Within PBEsol, Ta₂W₂Ru (I4/mmm, #139) is found to have a lowest zone-centre optic mode frequency (negative when imaginary) of 103.1 cm-1, an e-ph resistivity at 300 K (I ∥ ab) of 33.14 μΩ-cm, a phonon contribution to the c-axis resistivity at 300 K of 42.09 μΩ-cm, an electron-phonon coupling parameter of 0.879 and a mean free path of electrons at 300 K of 4.454 nm. Within PET-OMat-S (machine-learned potential), cubic antiperovskite Ca₃GeO (uniaxially strained by +0.75% along [001]) is found to have a lowest zone-centre optic mode frequency (negative when imaginary) of 100.8 cm-1. CsBrI₂ (R3̄m, #166) was studied in vdW-DF-cx, where its lowest zone-centre optic mode frequency (negative when imaginary) equals 56.26 cm-1. CdMgZn₂Te₄ (I4̄, #82) was studied in PBEsol, where its lowest zone-centre optic mode frequency (negative when imaginary) equals 45.02 cm-1, its ε∞ (isotropic average) equals 7.990, its directionally averaged lattice thermal conductivity κL at 300 K equals 6.496 W m-1 K-1, its κph(300 K) perpendicular to the c axis equals 6.664 W m-1 K-1, its lattice thermal conductivity κL along c at 300 K equals 6.161 W m-1 K-1 and its Tr(κL)/3 at 300 K with zero isotopic mass variance equals 6.625 W m-1 K-1. MgCr₂O₅ (Cmcm, #63) was studied in PET-OMat-S (machine-learned potential) (remark: doubtful: it relaxed to a cell whose proportions differ from the given one's by over 8%), where its lowest zone-centre optic mode frequency (negative when imaginary) equals 80.85 cm-1. Within PBEsol, RbKAu₂SeS (Amm2, #38) (-1% (001) biaxial strain) is found to have a lowest zone-centre optic mode frequency (negative when imaginary) of 26.32 cm-1, an ε∞ (isotropic average) of 4.936 and a polarization-averaged long-wavelength refractive index of 2.222. Within MACE-MPA-0 (machine-learned potential), Ta₂MoNi (P4/mmm, #123) is found to have a lowest zone-centre optic mode frequency (negative when imaginary) of 73.96 cm-1. Within PBEsol, HfSn₂GeO₈ (Cmm2, #35) is found to have a lowest zone-centre optic mode frequency (negative when imaginary) of 90.99 cm-1, an ε∞ (isotropic average) of 4.672, a directionally averaged lattice thermal conductivity κL at 300 K of 18.45 W m-1 K-1, a Tr(κL)/3 at 300 K with zero isotopic mass variance of 18.82 W m-1 K-1 and a polarization-averaged long-wavelength refractive index of 2.162. Within r2SCAN, Co₂Cu₂Al (I4/mmm, #139) (remark: doubtful: it relaxed to a cell whose proportions differ from the given one's by over 8%) is found to have a lowest zone-centre optic mode frequency (negative when imaginary) of 152.2 cm-1. Within PBEsol, Pb₅Si₃ (Cm, #8) is found to have a lowest zone-centre optic mode frequency (negative when imaginary) of 15.46 cm-1. Within rev-vdW-DF2, Sr₄GeTeI₂ (P2/m, #10) is found to have a lowest zone-centre optic mode frequency (negative when imaginary) of 39.70 cm-1. TaCo2Ga (Fm-3m) (-2.4% biaxial strain in the (001) plane) was studied in PBEsol, where its lowest zone-centre optic mode frequency (negative when imaginary) equals 170.0 cm-1.